DFT results

At the r2SCAN meta-GGA level, tetragonal PdCuAsO (P4/nmm, tetragonal) shows a compression modulus of 78 GPa.

According to r2SCAN meta-GGA, orthorhombic Sc2MgIn (Cmcm, orthorhombic) has a Sc 3d projected DOS at the Fermi level (states/eV per Sc atom) of 0.95, an In 5s projected DOS at the Fermi level (states/eV per In atom) of 0.005 and an In 5p projected DOS at the Fermi level (states/eV per In atom) of 0.16.

At the r²SCAN+rVV10 level, monoclinic C15H12Cl4N4S4 (C2/c, monoclinic) shows an average Bader volume per C atom of 10.5 Å³, an average Bader volume per H atom of 6.1 Å³, an average Bader volume per N atom of 17.4 Å³, an average Bader volume per S atom of 19.4 Å³ and an average Bader volume per Cl atom of 29.4 Å³.

At the r2SCAN meta-GGA level, tetragonal Ba2Au2In (P4/mbm, tetragonal) shows an ε2 at 0.5 eV excluding the intraband (Drude) term of 77, an ε2 at 0.75 eV excluding the intraband (Drude) term of 34, an ε2 at 1 eV excluding the intraband (Drude) term of 24, an ε2 at 1.25 eV excluding the intraband (Drude) term of 14, an ε2 at 1.5 eV excluding the intraband (Drude) term of 13 and an ε2 at 2 eV excluding the intraband (Drude) term of 9.6.